LiNbO3-type MgTiO3 in R3c by HSE06 => lattice constant a 5.060 Å, lattice constant c 13.70 Å, density 3.942 g/cm³, mean distance to the nearest neighbour 1.882 Å, shortest distance from O to its first shell of neighbours 1.841 Å, longest distance from O to its first shell of neighbours 2.139 Å; vs experiment: a = 5.077, c = 13.716 Å (LiNbO3-type, quenched from 21 GPa and 1600 °C, measured at ambient pressure, powder X-ray diffraction); MgTiO3 (hexagonal, R-3): density 3.85 g/cm³ (298 K)
Al1 B5 V4 in No. 38, pressure: 3 GPa by r2SCAN => lattice constant a 2.945 Å, lattice constant b 3.005 Å, lattice constant c 21.18 Å, density 5.046 g/cm³, mean distance to the nearest neighbour 2.023 Å, shortest distance from V to its first shell of neighbours 2.157 Å